DFT results

Compound; Symmetry; System; Functional; Remark; Result
ordered ZnSe₀.₂Te₀.₈; No. 44; (100) surface plane, 6.4 Å thick film; PBEsol; -; surface energy γ 0.4 J/m^2
ScAlN2; P3m1; neutral Cu interstitial, 36-atom cell; r2SCAN; doubtful; net spin magnetic moment per cell 1 Bohr magnetons